DFT results

At the r²SCAN level, the AuIn<sub>5</sub>Rh<sub>6</sub> (010) surface in Cmmm shows a vacuum work function of 4.65 eV.

According to r²SCAN, the (201) surface of ScRhAl in Pnma has a vacuum work function of 3.87 eV.

According to r²SCAN, the (100) surface of Ba3Ag4Cd4 in Immm has a vacuum work function of 3.31 eV.

According to r²SCAN, the MgNZr<sub>2</sub> (10-14) surface in R-3m has a vacuum work function of 3.69 eV.

At the GGA-PBEsol level, the AlC<sub>2</sub>Zr<sub>4</sub> (130) surface in Cmcm shows a vacuum work function of 3.82 eV.

At the r²SCAN level, the GaZnZr<sub>6</sub> (201) surface in Pm-3 shows a vacuum work function of 3.82 eV.

At the GGA-PBEsol level, the AsLaPd (10-13) surface in P6<sub>3</sub>/mmc shows a vacuum work function of 2.66 eV.

At the DFT-LDA level, the (112) surface of ZrMoSi in Pnma shows a vacuum work function of 4.38 eV.

According to r²SCAN, the (10-12) surface of AlHf3N2 in P63/mmc has a vacuum work function of 3.52 eV.

At the r²SCAN level, the Al<sub>3</sub>Co<sub>2</sub> (110) surface in I4/mmm shows a vacuum work function of 4.62 eV.

According to r²SCAN, the GeSb<sub>3</sub>Zr<sub>5</sub> (0001) surface in P6<sub>3</sub>/mcm has a vacuum work function of 3.37 eV.

At the r2SCAN+rVV10 level, the PdTe (100) surface in P4<sub>2</sub>/m shows a vacuum work function of 5.01 eV.

According to r2SCAN+rVV10, the Sb<sub>4</sub>Sc<sub>5</sub>Se (010) surface in Immm has a vacuum work function of 3.93 eV.

At the r²SCAN level, the Ni<sub>2</sub>Si<sub>3</sub> (10-10) surface in P6<sub>3</sub>/mmc (spin-paired calculation) shows a vacuum work function of 4.89 eV.

According to r²SCAN, the Ag<sub>8</sub>Al<sub>4</sub>Pr (001) surface in I4/mmm has a vacuum work function of 4.12 eV.

At the r²SCAN level, the (111) surface of Nb3Al2 in P4/mbm shows a vacuum work function of 4.21 eV.

At the r²SCAN level, the CaPtSn (201) surface in Pnma shows a vacuum work function of 3.49 eV.

According to r²SCAN, the Ir<sub>3</sub>Mg<sub>2</sub>Si (11-23) surface in R-3m has a vacuum work function of 4.47 eV.

According to r²SCAN, the Al<sub>2</sub>Cu<sub>3</sub>La (201) surface in Cmmm has a vacuum work function of 3.72 eV.

According to r²SCAN, the Ca<sub>3</sub>PtSr (001) surface in Pbcm has a vacuum work function of 2.59 eV.

At the r²SCAN level, the AsLaNNi<sub>2</sub> (112) surface in Cmcm (spin-paired calculation) shows a vacuum work function of 3.55 eV.

According to r²SCAN, the (001) surface of Ta3Pd2 in I4/mmm has a vacuum work function of 4.43 eV.

According to GGA-PBEsol, the C<sub>2</sub>NbTa<sub>2</sub> (01-15) surface in R-3m has a vacuum work function of 4.15 eV.

At the r²SCAN level, the Lu<sub>3</sub>Tl (10-10) surface in P6<sub>3</sub>/mmc shows a vacuum work function of 3.70 eV.